| Compound | Space group | System | Functional | Remark | Result |
|---|---|---|---|---|---|
| reaction Ti(CH3)(Cp)* → Ti(CH3)* + (Cp)* on Si/Ti-terminated Ti5Si3(0001) | - | - | rev-vdW-DF2 | this method missed its lab check; the program warned about an electronic state; the saddle has no imaginary mode on a rigid slab | activation energy (Ea) relative to the adsorbed reactant state 0.69 eV |
| argutite (germanium dioxide) | - | Ru_{Ge}, spin magnetic moments of 3 and 2 μB in charge states +1 and 0, respectively | DD-r2SCAN | such barriers missed their lab check, and real ones can be far lower | hole capture barrier Eb (classical, CCD, initial charge state q = 0) 0.18 eV; ΔEb for h⁺ capture (Marcus), initial charge state 0 0.17 eV |
| hafnium silicate (HfSiO4) | I4_1/amd, no. 141 | Fe_{Si} | HSE | a further charge may be stable; this method missed its lab check | lowest stable charge state -2 e |
| amorphous La2Si2O7 | - | reaction Si-O + H2 → Si-H + H-O of one molecule with one Si-O bond, at one 1.59 Å bond picked for a low transition state, with the attacked Si bonded to 4 O, and the leaving O to 1 Si and 2 La at angles of 94° and 114° to the bond | PBE0-D3(BJ) on r2SCAN+rVV10 geometries | a learned potential made the glass; the attacked bond doesn't fully break | calculated Γ-point band gap of the cell at the transition state 5.74 eV; calculated Γ-point band gap of the product supercell 6.53 eV |
| anatase titanium dioxide | - | Co_{Ti}, overall spin moment 3 μB when the defect charge is +2, 2 μB when it is +1, metastable arrangement when it is +2 | DD-r2SCAN | the same atoms are lower as another defect; the host also self-traps holes; from an extrapolated curve; such barriers missed their lab check, and real ones can be far lower | hole capture barrier Eb (classical, CCD, initial charge state q = +1) 0.01 eV; ΔEb for h⁺ capture (Marcus), initial charge state +1 0.01 eV |
| gaseous WH(CH3C(O)O)Cp2 | - | - | ωB97X-D3(BJ) | - | magnitude of the dipole moment 3.09 D |
| first-formed intermediate in the aqueous reaction of HF2⁻ with the SiGe model cluster SiH2(GeH3)-GeH3 that breaks the silicon–germanium bond | - | 2 further explicit waters, etchant at 1 mol/L, associative path; at this point: adduct | ωB97M-V/SMD//B3LYP-D4 | - | Wiberg bond order between the central Si and the leaving Ge 0.76; IAO atomic charge at the Si centre 0.61 e; q_IAO(leaving Ge) 0.00 e; Wiberg bond index of the newly formed Si–F bond 0.31 |
| ZnF2(110) | - | ligand transfer F* + SOCl2 → Cl* + SOFCl, which hands Cl to a top Zn atom (originally bonded to 5 F), 1.65 nm^2 surface supercell | r2SCAN+rVV10 | - | r(Cl-Zn) at the TS, bond formed 2.25 angstrom; r(S-F) at the TS, bond formed 2.02 angstrom; r(S-Cl) at the TS, bond broken 2.72 angstrom; lower bound on the imaginary frequency of the transition state 65 cm⁻¹ |
| gas-phase reaction MoCp2 + Si(OOH)(OSiH3)3 → MoH(OOSi(OSiH3)3)Cp2 | - | second reactant: a molecular model of a hydroperoxide; surface modeled: silica | ωB97X-D3(BJ) | - | molar activation entropy from infinitely separated reactants along the singlet reaction path at 1 bar and 298 K -234.1 J/(mol K); zero-point energy correction to the activation enthalpy from separated reactants (singlet pathway) -0.9 kJ/mol |
| a-In-Zn-O (cation ratio In:Zn = 2:1) | - | In atom (with a share of the trapped electrons; neighbours O at 2.06, 2.14 and 2.16 Å; nearest metal Zn at 2.99 Å; 1.23 Å from the defect) at an O vacancy (charge 0; the missing O was bonded to 3 In and 1 Zn; nearest metals In at 1.2 Å, In at 2.2 Å, In at 2.4 Å, Zn at 2.6 Å and In at 3.6 Å) | HSE06 ΔSCF on r2SCAN geometries | not checked against measurements; a learned potential made the glass; it may ionize in a larger cell | ΔEB(In 3d) with respect to the pristine-film In average -0.59 eV |
| 4H-silicon carbide | - | N_{C}-V_{C} associate, hexagonal and quasi-cubic C sites, net spin 0 μB at charge +1 and 1 μB at charge 0, metastable configuration at charge +1 | HISS | - | configuration coordinate displacement ΔQ for the +1/0 transition 1.65 amu^½ Å; largest shift in atomic position between the relaxed +1 and 0 charge states 0.22 angstrom |
| wurtzite aluminum nitride | P6_3mc, no. 186 | Li_{Al}-S_{N} associate, charge +1, spin 1, about Cs symmetry, nucleus: Li with 4 N at 1.87 to 2.34 Å, 1 S at 2.27 Å and 1 Al at 2.55 Å, part of the defect, 2.1 Å from the atom with the most spin | PBEsol on HSE06 geometries | - | isotropic hyperfine constant a(⁷Li) 12.9 MHz; dipolar HFCC A_dip of ⁷Li (A∥ = A_iso + 2A_dip) 1.47 MHz; nuclear quadrupole coupling constant of lithium-7 0.29 MHz; ∫(ρ↑ − ρ↓) dV over the atom's Voronoi cell 0.054 electrons |